First-principles data

Q: What does DFT (r2SCAN) give for niobium replacing zirconium in Ca3 Pd4 Zr1 (space group P4/mmm) (substitution level 1/4)?
A: The cell parameter a is 3.425 angstrom, the lattice constant c is 14.26 angstrom, the average nearest-neighbor distance at the 8-coordinate dopant site is 2.750 angstrom and the lattice volume change on a per-atom basis is -0.579 %.

Task: estimate the DFT (r2SCAN) result for As1 B5 Ga2 N6 (space group Cm).
Answer: cell parameter a 9.472 angstrom, b lattice parameter 2.848 angstrom and lattice constant c 8.739 angstrom